Computed values

[DFT (r2SCAN)] Ag₇Zn (Fm3̄m, #225): N_4d(EF) of Ag in states/(eV·Ag atom) = 0.044, N_3d(EF) of Zn in states/(eV·Zn atom) = 0.004
[DFT (r2SCAN)] Ni2IrPd (Pmmm): N_3d(EF) of Ni in states/(eV·Ni atom) = 0.86, N_5d(EF) of Ir in states/(eV·Ir atom) = 1.07, N_4d(EF) of Pd in states/(eV·Pd atom) = 0.59
[DFT (r2SCAN)] Ce₂Re₂Si₂C (C2/m, #12): N_5d(EF) of Ce in states/(eV·Ce atom) = 0.43, N_4f(EF) of Ce in states/(eV·Ce atom) = 1.32, N_5d(EF) of Re in states/(eV·Re atom) = 0.56, N_3p(EF) of Si in states/(eV·Si atom) = 0.12, N_2p(EF) of C in states/(eV·C atom) = 0.060
[DFT (r2SCAN)] La₃Cu₂Zn (P4/mmm, #123): N_5d(EF) of La in states/(eV·La atom) = 1.21, N_4f(EF) of La in states/(eV·La atom) = 0.12, N_3d(EF) of Cu in states/(eV·Cu atom) = 0.13, N_3d(EF) of Zn in states/(eV·Zn atom) = 0.028
[DFT (r2SCAN)] YRh₂Sn (P6₃/mmc, #194): N_4d(EF) of Y in states/(eV·Y atom) = 0.64, N_4d(EF) of Rh in states/(eV·Rh atom) = 0.48, N_5s(EF) of Sn in states/(eV·Sn atom) = 0.031, N_5p(EF) of Sn in states/(eV·Sn atom) = 0.51
[DFT (r2SCAN)] CaCu₅Al₂ (Immm, #71): N_3d(EF) of Ca in states/(eV·Ca atom) = 0.48, N_3d(EF) of Cu in states/(eV·Cu atom) = 0.097, N_3p(EF) of Al in states/(eV·Al atom) = 0.56
[DFT (r2SCAN)] NiPdGa (Pnma, #62): N_3d(EF) of Ni in states/(eV·Ni atom) = 0.73, N_4d(EF) of Pd in states/(eV·Pd atom) = 0.28, N_4s(EF) of Ga in states/(eV·Ga atom) = 0.064, N_4p(EF) of Ga in states/(eV·Ga atom) = 0.33
[r²SCAN+rVV10] Y₅AlTe₄ (I4/m, #87): N_4d(EF) of Y in states/(eV·Y atom) = 0.58, N_3p(EF) of Al in states/(eV·Al atom) = 0.21, N_5s(EF) of Te in states/(eV·Te atom) = 0.004, N_5p(EF) of Te in states/(eV·Te atom) = 0.064
[DFT (r2SCAN)] MgZrIrPt (I-4m2): N_4d(EF) of Zr in states/(eV·Zr atom) = 0.38, N_5d(EF) of Ir in states/(eV·Ir atom) = 0.17, N_5d(EF) of Pt in states/(eV·Pt atom) = 0.12
[r²SCAN+rVV10] La₆Sb₃Te₂Se (C2/m, #12): N_4p(EF) of Se in states/(eV·Se atom) = 0.048
[DFT (r2SCAN)] Ir4Si5 (P21/m): N_5d(EF) of Ir in states/(eV·Ir atom) = 0.15, N_3p(EF) of Si in states/(eV·Si atom) = 0.092
[DFT (r2SCAN)] Ti₇Zn₂In₃ (Fmmm, #69): N_3d(EF) of Ti in states/(eV·Ti atom) = 0.75, N_3d(EF) of Zn in states/(eV·Zn atom) = 0.013, N_5s(EF) of In in states/(eV·In atom) = 0.010, N_5p(EF) of In in states/(eV·In atom) = 0.18